Within an optimally tuned hybrid (PBE-based), BaSrTiO4 [Pnma] is found to have a tuned fraction of short-range exact exchange of 23.5 % and a Wannier function spread (tuning orbital) of 1.44 Å².
In2Ge2O7 [P21/c] was studied in an optimally tuned hybrid (PBE-based), where its tuned fraction of short-range exact exchange equals 27.1 % and its Wannier function spread (tuning orbital) equals 0.96 Å².